Calculated properties

| crystal | symmetry | case | theory | calculated bandgap energy [eV] |
|---|---|---|---|---|
| ZnHgS2 | P-4m2 | +0.75% uniaxial strain along [100] | GW (G0W0@PBE) | 1.14 |